Q: What does LDA give for Te substituting for S in stannite Cu2HgGeS4 in I-42m (1 in 16) (remark: doubtful: it includes the strain energy of another functional's geometry)?
A: The substitution energy E_sub is 1.37 eV.

Q: What does r2SCAN give for the (100) surface of Co4Ni8Cu in C2/m (3.9 Å film)?
A: The specific surface energy is 2.62 J/m^2.

Task: estimate the r2SCAN result for Nb_Ti (site 2 of 2) in GaTi4C2As in No. 187 (substituted fraction x = 1/16).
Answer: length of lattice vector a 3.140 angstrom, cell length c 12.67 angstrom, average distance from the impurity site to the 3 nearest atoms 2.164 angstrom and change in average atomic volume 0.398 %

Q: What does r2SCAN give for ordered Mg0.5Zn0.5Na2SiSe4 in No. 38?
A: The electron effective mass m* is 0.24 m_0.

Task: estimate the mTASK result for a neutral U-on-Pd antisite in PdUSb₂ in P4/nmm (32-atom host supercell).
Answer: density of electronic states g(E) within roughly 0.4 eV on either side of the Fermi level 0.737 states/eV per atom, spin polarisation in the vicinity of the Fermi level 14.34 %, net spin magnetic moment per cell 4.846 μ_B and maximum spin magnetic moment on a single atom 2.990 μ_B

Task: estimate the TPSSh result for Ge_Al (site 1 of 2) in Al2Ga3In2P7 in No. 160 (16.7% Ge substitution).
Answer: maximum spin magnetic moment on a single atom 0.126 μ_B

Task: estimate the HSE06 result for AgAuSc in No. 129.
Answer: density of electronic states g(E) within roughly 0.2 eV on either side of the Fermi level 0.256 states/eV per atom

Q: What does HSE06 give for HfNi2Ge2 in No. 129?
A: The calculated Eg is 0.00 eV.

Task: estimate the LDA result for P substituting for S (site 1 of 2) in Ag2Ga2S3Te in C2 (1 in 12) (remark: doubtful).
Answer: net spin magnetic moment per cell 0.313 μ_B and maximum spin magnetic moment on a single atom 0.097 μ_B

Task: estimate the PBEsol result for VTaGe in No. 129.
Answer: volume 15.0 Å3/atom

Task: estimate the r2SCAN result for the (11-20) surface of ordered Sn0.5Ge0.5Se0.5Te0.5 in No. 160 (d_slab = 8.4 Å).
Answer: ionisation energy 4.94 eV

Q: What does HSE03 give for the (010) surface of PtNbGe in No. 11 (d_slab = 3.9 Å) (remark: doubtful: it includes the strain energy of another functional's geometry)?
A: The specific surface energy is 1.78 J/m^2.

Task: estimate the vdW-DF2 result for CdRb2SbH in No. 11 (remark: doubtful: it includes the strain energy of another functional's geometry).
Answer: formation energy per atom -0.38 eV atom⁻¹

Q: What does r2SCAN+SOC give for Au_Zr in AlB2-type ZrB2 in No. 191 (substituted fraction x = 1/8)?
A: The density of electronic states g(E) within roughly 0.4 eV on either side of the Fermi level is 0.158 states/eV per atom.

Q: What does LDA give for the (110) surface of PdTa5 in No. 123 (d_slab = 9.3 Å)?
A: The density of electronic states g(E) within roughly 0.2 eV on either side of the Fermi level is 1.055 states/eV per atom.

Q: What does rSCAN give for the (101) surface of TlSe-type TlInTe2 in I4/mcm (10.8 Å film)?
A: The calculated smallest direct gap is 1.136 eV.

Q: What does PBEsol give for V_Y[0] in tetragonal YOCl in No. 129 (24 atoms/cell)?
A: The net spin magnetic moment per cell is 3 μ_B and the maximum spin magnetic moment on a single atom is 0.429 μ_B.

Task: estimate the HSEsol result for a slab cut parallel to the (010) plane of ScAsTe (roughly 8 angstroms thick, using the ordered phase's crystallographic axes, outermost arsenic atoms replaced by phosphorus).
Answer: calculated Eg 0.42 eV

Q: What does AM05 give for Hf_Bi in BiAgSrSe3 in No. 11 (substituted fraction x = 1/4) (remark: doubtful: it includes the strain energy of another functional's geometry)?
A: The substitution energy E_sub is -1.69 eV.

Q: What does LDA give for BaB6 in No. 221?
A: The calculated gap between the highest occupied and lowest unoccupied levels is 0.000 eV.

Task: estimate the r2SCAN result for SnGe3Si10 in No. 8.
Answer: calculated maximum gap around the Fermi energy 0.431 eV and calculated gap between the highest occupied and lowest unoccupied levels 0.431 eV

Task: estimate the HSE06 result for the (110) surface of IrV3 in No. 225 (d_slab = 6.3 Å).
Answer: density of electronic states g(E) within roughly 0.2 eV on either side of the Fermi level 0.746 states/eV per atom

Task: estimate the PBEsol result for Cd_Ag (site 3 of 3) in CuAg3 in No. 129 (substituted fraction x = 1/24).
Answer: substitution energy E_sub -0.25 eV

Task: estimate the r2SCAN result for Sn_Ti in L12 Pd3Ti (substituted fraction x = 1/8).
Answer: length of lattice vector a 3.911 angstrom, average distance from the impurity site to the 12 nearest atoms 2.817 angstrom and change in average atomic volume 1.054 %

Q: What does PBEsol give for Pd4CeCa3 in No. 123?
A: The volume is 21.3 Å3/atom.

Task: estimate the HSE06 result for Pb3O4 in No. 55.
Answer: photon energy at which the absorption coefficient reaches 10 μm⁻¹ 3.254 eV, power reflection coefficient at 589 nm 18.82 %, refractive index at a wavelength of 589 nm 2.533, k at 589 nm 0.000, refractive index at a wavelength of 193 nm 2.458 and k at 193 nm 1.462
In experiments on Pb3O4 (phase not stated), the refractive index is 2.42 (powder, at 589 nm, pigment).

Q: What does r2SCAN give for the (11-20) surface of ordered K1.5Na1.5Bi in No. 156 (d_slab = 14.1 Å)?
A: The electron affinity (EA) is 2.40 eV.

Task: estimate the HISS result for MoZnN2 in No. 194.
Answer: calculated Eg 1.29 eV

Q: What does r2SCAN+D3(BJ)-ATM give for the (010) surface of NbCuSn in Pnma (7.8 Å film)?
A: The specific surface energy is 1.96 J/m^2.

Task: estimate the r2SCAN result for W3TaSi8 in No. 12.
Answer: density of electronic states g(E) within roughly 0.4 eV on either side of the Fermi level 0.197 states/eV per atom

Q: What does HISS give for Na2MnSiO4 in Pc?
A: The calculated maximum gap around the Fermi energy is 4.528 eV, the calculated gap between the highest occupied and lowest unoccupied levels is 4.528 eV and the maximum spin magnetic moment on a single atom is 4.277 μ_B.

Q: What does PBEsol give for Ni_Co in Al9Co2Sr in No. 191 (substituted fraction x = 1/4)?
A: The density of electronic states g(E) within roughly 0.4 eV on either side of the Fermi level is 0.242 states/eV per atom.